First-principles data

Formula & Case & Functional & Remark & Intensity-weighted band center in the harmonic approximation [1/cm] \\
\hline
α-cristobalite SiO2(101) with 4.9 single silanols per nm² & band of the Si-O stretch of OH bonded to Si (mixed with the bend of OH bonded to Si; motion of the slab's own bonds; 7 modes per cell) at the reacting site before the step O-SiMe3* + Al2Me6 → O-Al2Me5* + SiMe4 (earlier: SiMe3(NMe2) binds at O-H and loses NMe2 as HNMe2), 1.6 nm² cell & rev-vdW-DF2 & such values missed their lab check in r2SCAN+rVV10 & 896 \\